compound  space group  case  functional  result
Na2Ti2Sb2O  I4/mmm  +2.4% biaxial strain in the (001) plane  PBEsol  density of states within about 0.2 eV of the Fermi level 0.582 states/eV per atom; spin polarisation near the Fermi level -9.99 %; largest spin moment on one atom 0.200 μB
B2 ZrRh  -  -  WC  density of states within about 0.2 eV of the Fermi level 0.930 states/eV per atom; mean Fermi velocity 5.612 10⁵ m/s
WAs  P63mc  -  r²SCAN  density of states within about 0.2 eV of the Fermi level 0.893 states/eV per atom; mean Fermi velocity 3.686 10⁵ m/s
cubic V6FeAu  Pm-3, No. 200  -  PBE  density of states within about 0.2 eV of the Fermi level 1.056 states/eV per atom